Calculated properties

| compound | symmetry | system | functional | shortest C-Ti distance [Å] | distance of C from the nearest ideal Ti site [Å] |
|---|---|---|---|---|---|
| Ti | P6_3/mmc | C_i, lowest-energy site, C coordinated by 6 Ti | DFT (r2SCAN) | 2.09 | 2.05 |